Simulation summary

At the r²SCAN+rVV10 level, AgCl6Pb2Tl (R3) shows an average Bader charge of Tl of 0.74 e, an average Bader charge of Ag of 0.63 e, an average Bader charge of Pb of 1.34 e and an average Bader charge of Cl of -0.68 e.

At the r²SCAN+rVV10 level, AgGe5Te6 (C2/m) shows an average Bader charge of Ag of 0.19 e, an average Bader charge of Ge of 0.41 e and an average Bader charge of Te of -0.37 e.

According to r²SCAN, Sr2Ag6Sn (P-3m1) has an average Bader charge of Sr of 1.38 e, an average Bader charge of Ag of -0.39 e and an average Bader charge of Sn of -0.45 e.

At the r²SCAN level, InPdY4 (F-43m) shows an average Bader charge of Y of 1.15 e, an average Bader charge of Pd of -2.63 e and an average Bader charge of In of -1.79 e.

According to r²SCAN+rVV10, Cs2SSe2Sn (C2/m) has an average Bader charge of Cs of 0.81 e, an average Bader charge of Sn of 1.38 e, an average Bader charge of Se of -0.99 e and an average Bader charge of S of -1.01 e.

At the r²SCAN+rVV10 level, C2H12N6O8S2Zn (I-42d) shows an average Bader charge of Zn of 1.41 e, an average Bader charge of C of 1.87 e, an average Bader charge of O of -1.41 e, an average Bader charge of N of -1.31 e, an average Bader charge of H of 0.49 e and an average Bader charge of S of 4.06 e.

At the r²SCAN level, GaGe2In2RhSc3 (Amm2) shows an average Bader charge of Sc of 1.52 e, an average Bader charge of Rh of -1.43 e, an average Bader charge of In of -0.03 e, an average Bader charge of Ga of 0.01 e and an average Bader charge of Ge of -1.54 e.

According to r²SCAN, Ca6Au5In (Cmmm) has an average Bader charge of Ca of 1.38 e, an average Bader charge of Au of -1.45 e and an average Bader charge of In of -1.00 e.

At the r²SCAN level, Y5PtS4 (I4/mmm) shows an average Bader charge of Y of 1.77 e, an average Bader charge of Pt of -2.18 e and an average Bader charge of S of -1.67 e.

According to r²SCAN, Ni17S18 (R-3m) has an average Bader charge of Ni of 0.79 e and an average Bader charge of S of -0.75 e.

At the r²SCAN level, Au4Pd4Sn (I4/mmm) shows an average Bader charge of Pd of -0.04 e, an average Bader charge of Au of -0.21 e and an average Bader charge of Sn of 1.00 e.

At the r²SCAN level, AlCu2Y3 (P4/mmm) shows an average Bader charge of Y of 1.47 e, an average Bader charge of Cu of -1.51 e and an average Bader charge of Al of -1.39 e.

According to r²SCAN, NSb3Zr5 (P6_3/mcm) has an average Bader charge of Zr of 1.32 e, an average Bader charge of Sb of -1.58 e and an average Bader charge of N of -1.84 e.

At the r²SCAN level, Zr6FeCo5 (Cmmm) shows an average Bader charge of Zr of 1.34 e, an average Bader charge of Fe of -1.36 e and an average Bader charge of Co of -1.34 e.

At the r²SCAN level, Cu2InSr2 (Cmmm) shows an average Bader charge of Sr of 1.29 e, an average Bader charge of Cu of -0.78 e and an average Bader charge of In of -1.03 e.

At the r²SCAN+U level, Ca2O6PuZn (P2_1/c) shows an average Bader charge of Ca of 1.61 e, an average Bader charge of Zn of 1.40 e, an average Bader charge of Pu of 2.60 e and an average Bader charge of O of -1.20 e.